DFT results

pseudomorphic Ru on bare c-TaN(100) / rev-vdW-DF2 (remark: the same calculation in r2SCAN+rVV10 missed its lab check on wetting; includes a change of the substrate itself; a soft, vacancy-free slab, unlike the real crystal) / ΔEf (ML 3) per atom vs. unstrained bulk metal 0.15 eV